Simulation summary

With ωB97X-D3(BJ), we obtain for the vapor-phase exchange reaction of SiH2(CH2CH3)(N(CH3)2) with Zn(C2H5)2 producing SiH(CH2CH3)2(N(CH3)2) and ZnH(C2H5) a reaction entropy at 298 K and 1 bar of -14.4 J/(mol K) and a zero-point contribution to the reaction enthalpy of -2.0 kJ/mol.

With transition-state theory on rev-vdW-DF2//r2SCAN+rVV10, we obtain for the etch step (*O)SiF3 + HF(g) + HF(g) → *OH + HF(g) + SiF4(g) (HF breaking the last Si-O back bond, with a second HF as the proton's relay; once the site has reacted with 2 HF) on amorphous SiO2 with 1.4 × 10¹⁴ free OH groups/cm² (Si site with initial Si-F bond lengths of 1.56, 1.57 and 1.58 Å and Si-O of 1.59 Å, cleavage of the 1.59 Å bond, 1.45 nm² surface cell) (remark: r2SCAN+rVV10 missed its lab check on barriers; a lower path may exist; one patch of a glass that a learned potential made; one site of one small amorphous model; the barrier may be largely the molecule's release from another site; the surface is metastable, as it has a lower form) a log10 of the rate constant of crossing the barrier in s⁻¹ (from the adsorbed state, 25 °C) of -8.9, a log10 of the rate constant of crossing the barrier in s⁻¹ (from the adsorbed state, 250 °C) of 0.2 and a log10 of the rate constant of crossing the barrier in s⁻¹ (from the adsorbed state, 600 °C) of 5.1.

With r2SCAN-D4//ωB97X-D3(BJ), we obtain for the gas-phase ligand exchange Ir(Me-amd)(CO)2 + AlH3 → IrH(CO)2 + AlH2(Me-amd) (Me-amd: N,N'-dimethylacetamidinate) (remark: not checked against measurements; one step's saddle wasn't found in DFT; part of the path wasn't followed, so the barrier may be higher) a transition-state enthalpy at 298 K (relative to the separated reactants, singlet path, step 1 of 2) of -108.4 kJ/mol.

Calculations on a C atom (in C12H33HfN4; bonded to 2 H, N and C; C-N 1.49 Å, C-C 1.52 Å; one of 2 alike) of reacted Hf(NEtMe)4 (turned into C12H33HfN4 (with H from the slab, on O)) on hydroxylated (111) surface of bixbyite-type In2O3 with a bridging OH coverage of 3.4 nm⁻² (surface concentration Γ = 0.56 nm⁻²) with PBEsol ΔSCF on r2SCAN+rVV10 geometries (remark: its lab check passed, but had no case like this; other products may be lower) yield a core-level C 1s binding energy (from the vacuum level of the adsorbate-free surface, calibrated to one measured line) of 290.36 eV.

With r²SCAN, we obtain for an O atom (bonded to 2 In and 2 Ga; 3.48 Å from the defect) at an O vacancy holding one H (charge -1; as H on metal; the missing O was bonded to 2 In and 2 Ga; nearest metals In at 1.6 Å, In at 2.0 Å, Ga at 2.2 Å, Ga at 3.0 Å and Ga at 3.3 Å) in amorphous In-Ga oxide (In:Ga = 2:1) (remark: such values missed their lab check; a learned potential made the glass; it may ionize in a larger cell; metals trap two of the electrons, and in HSE06 such forms are almost never as stable as charge +1; includes a lasting rearrangement of the glass) a quadrupole coupling C_Q of ¹⁷O of -2.81 MHz and a field-gradient asymmetry η of 0.42.

Calculations on CO2/Ti(0001), clean surface (adsorbed without dissociation, 0.84/nm²) with vdW-DF2 yield a shortest bond from adsorbate C to surface Ti of 2.15 Å.

Calculations on Ru(dmbd)(CO)3(ads) → Ru(CO)3(ads) + dmbd(ads) on Ru(0001) bearing 7.5 CO per square nanometre (1.59 nm² cell, dmbd: 2,3-dimethylbutadiene) with r2SCAN+rVV10//rev-vdW-DF2 (remark: the same calculation in rev-vdW-DF2 missed its lab check on clean surfaces' barriers; the clean surface's value is doubtful; DFT didn't follow the whole path; an earlier saddle may be higher) yield an energy of the transition state less that on the clean surface, both relative to the gas of 1.22 eV.

Calculations on the gas-phase reaction Ta(NH2)2Cl3 + NH3 → Ta(NH2)3Cl2 + HCl with ωB97X-D3(BJ) yield an activation entropy at 298 K and 1 bar (from separated reactants, singlet path) of -151.7 J/(mol K) and a zero-point contribution to the activation enthalpy (from separated reactants, singlet path) of -5.5 kJ/mol.

With rev-vdW-DF2//r2SCAN+rVV10, we obtain for initially clean ZrN(100) after adsorption of 7.2 O atoms per nm² (cell area 0.84 nm²) (remark: a rebuilt layer, which a real surface needn't reach; the slab may be too thin) a work function of 4.30 eV and a change in work function from the unmodified surface of 1.58 eV.

With HSE06, we obtain for a titanium-for-hafnium substitution neighboring lithium at an interstitial site in monoclinic HfO2 (total spin moment of 1 μB in the +2 charge state and 0 μB in the +1 charge state) (remark: the same atoms are lower as another defect; the host also self-traps holes; from an extrapolated curve; such barriers missed their lab check, and real ones can be far lower) a Marcus capture barrier (hole capture at charge +1) of 0.17 eV.

Calculations on a vacancy neighboring fluorine at an interstitial site in Ge (at the measured lattice, charge +1, Cs symmetry, atom: the defect's F, with 1 Ge as neighbours) with r²SCAN (remark: a nearby empty level may soften the modes too much; the cell may be too small; may depend on the cell's size and k-points) yield a single-atom (Einstein) wavenumber (stiffest axis, with all other atoms held) of 435 cm-1, a single-atom (Einstein) wavenumber (middle axis, with all other atoms held) of 127 cm-1 and a single-atom (Einstein) wavenumber (softest axis, with all other atoms held) of 111 cm-1.

Calculations on a silicon-for-indium substitution neighboring the phosphorus vacancy in InP (charge +1, spin 1/2, about Cs symmetry, nucleus: P with 4 In at 2.55 to 2.57 Å, 6.27 Å from the atom with the most spin) with HSE06 (remark: the isotropic part lacks core polarization) yield an isotropic ³¹P hyperfine coupling a of 29.3 MHz and an axial ³¹P hyperfine coupling b (A∥ = a + 2b) of 6.19 MHz.

With HSE06 on r2SCAN geometries, we obtain for an H atom (of a hydroxyl; nearest O at 0.987 and 1.90 Å; its O has Zn at 2.07 Å (which has 4 O), Zn at 2.07 Å (4 O), Zn at 2.07 Å (4 O)) at interstitial H (charge +1; as a hydroxyl; nearest metals Zn at 2.3 Å, Zn at 2.3 Å, Zn at 2.6 Å, Zn at 2.9 Å and In at 3.0 Å) in amorphous In-Zn mixed oxide with a molar In-to-Zn ratio of 1:1 (remark: such values missed their lab check, which had only other elements; a learned potential made the glass) a quadrupole coupling C_Q of ²H of 0.232 MHz and a field-gradient asymmetry η of 0.08.

With PBE0-D3(BJ)/SMD//B3LYP-D4, we obtain for Si–O bond cleavage in Si(OSiH3)2(OH)-OH (SiO2 cluster model) by HF2⁻ and NH4⁺ in aqueous solution (with 3 extra water molecules treated explicitly, 1 mol L⁻¹ preassembled etchant, via an associative pathway) (remark: this method missed its lab check; the change with temperature is unreliable) a log10 of the Eyring rate per bond in s⁻¹ (80 °C, 1 mol/L of preassociated etchant) of 2.7.

With HSE06, we obtain for a silicon vacancy with 2 added hydrogen atoms near the interface of Si4O5N2 on silicon(001) (in the silicon, 3.4 Å away from interface 1) (remark: one site in one model) a net spin moment (charge state 0) of 0.00 μB.

With DD-PBE0 on r2SCAN+rVV10 geometries, we obtain for perovskite SrHfO3 with 1 Zn for Hf and 2 Nb for Hf in 8 formula units (lowest arrangement found, stress-free, space group P-1) (remark: not checked against measurements) a theoretical band gap of 4.35 eV.